First-principles data

crystal  symmetry  case  method  electronic DOS in a window of about ±0.4 eV centered on the Fermi energy [states/eV per atom]
MgLa2Au3Ga4  No. 115  point defect V_Ga[0] (site 3 of 3), 30-atom cell  PBEsol  0.536
Pd2Cu13  P-1  Pt substituting for Pd, 1 in 4  r2SCAN  0.303
La3Ir7Pd2  C2/m  Ag substituting for Ir (6-fold site), 1 in 21  r²SCAN+D3(BJ)+SOC  0.699
Pd7InBi2Te2  No. 139  -  HSE06  0.320